DFT results

DFT (r2SCAN) run on Rh6Al5Si (space group Immm) finished: elastic modulus c11 = 347 GPa, elastic modulus c12 = 192 GPa, elastic modulus c13 = 136 GPa, elastic modulus c22 = 245 GPa, elastic modulus c23 = 192 GPa, elastic modulus c33 = 348 GPa
DFT (r2SCAN) run on Sc4SbAs3 (space group Cmmm, No. 65) (remark: metallic, and in good metals electrons carry most of the heat) finished: K/μ = 1.58, longitudinal acoustic velocity = 5.60 km/s, transverse sound velocity = 3.28 km/s, v_m = 3.64 km/s, θ_Debye = 389 K, minimum lattice thermal conductivity κ_min = 0.87 W/m·K